Calculated properties

Pt3Pd3Ge8 in P2/m; r2SCAN meta-GGA; cell volume per atom: 17.5 Å³/atom
Mg3Be2SSe4 in I-4m2; GGA-PBEsol; elastic tensor component C33: 96.83 GPa; elastic tensor component C44: 21.70 GPa; Hill-averaged Poisson ratio: 0.337; speed of sound (longitudinal, polycrystalline): 5.142 km s⁻¹; polycrystalline transverse sound velocity: 2.547 km s⁻¹; Debye temperature from elastic constants: 306.5 K